DFT results

[PBEsol (partly with r2SCAN force constants) + T-matrix and Boltzmann transport] 4H-SiC in P6₃mc, point defect Feᵢ, 4H polytype, -2 charge state, defect concentration 1×10²⁰ cm⁻³, free-carrier scattering neglected, RTA at 300 K (remark: the same calculation in r2SCAN missed its lab check on dopants that give free carriers; the defect's scattering is probably a little low; from a small supercell, whose images affect the defect strongly): phonon frequency (below which 50% of the heat is carried) = 2.6 THz, phonon mean free path (below which 50% of the heat is carried) = 1100 nm